DFT results

crystal & method & remark & result \\
\hline
TiSi2 (111) [Fddd]/monoclinic HfO2 (11-1) Schottky contact & r2SCAN+rVV10 with HSE06 band edges & this method failed a lab check: a barrier's change between two metals on one substrate & electron Schottky barrier 1.34 eV; hole Schottky barrier 4.33 eV \\
largely disordered AlNi gate electrode on ZrO2, interfacial oxygen 7 nm⁻² & r²SCAN & a learned potential made the glass & Φm,vac (separated metal slab) 5.188 eV \\
NbAu2 (11-20)/Ag2ZnSnS4 (001) & r2SCAN+rVV10 & - & smallest cross-interface atomic separation 2.45 angstrom; potential step due to the interface dipole 0.23 eV \\
Tl (0001) on top of Ga2O3 (0001) (corundum structure) & r2SCAN+rVV10 & this method failed a lab check: a work of adhesion's change between two substrates & W_sep 0.82 J/m2; adhesion work (no more than twice the surface energy of the metal) 0.82 J/m2; wetting angle 41 degrees \\
La (111) on top of CaO (110) (rock salt type) & r2SCAN+rVV10 & - & equilibrium interfacial distance d0 2.43 angstrom \\
Bi2TeO6 (010)/K2Se3 (010) & r2SCAN+rVV10 & - & W_sep 0.79 J/m2; smallest cross-interface atomic separation 2.58 angstrom; potential step due to the interface dipole 1.98 eV \\
Al0.8125Ga0.1875N/Al0.375Ga0.625N on AlN(0001) & HSE06+SOC & this method failed a lab check: barrier for holes & valence-band offset (Al0.8125Ga0.1875N minus Al0.375Ga0.625N) -0.423 eV \\
ScPt3/Si (111) & r²SCAN & - & interfacial energy γ -0.24 J/m2 \\